Calculated properties

V_O near the a-SiO2/a-InGaZnO4 interface, 5.9 Å into the amorphous SiO2 from interface 2, total charge 0, reaction: Si-Si + H2 → Si-H + H-Si / HISS (remark: one path at one site in one model; may include a change elsewhere in the stack; not checked against measurements) / initial-state energy relative to the isolated neutral site and gas-phase H2 0.02 eV / saddle-point energy relative to the neutral site and H2 at infinite separation 2.69 eV / formation energy of the final state from the neutral site and gas-phase H2 0.42 eV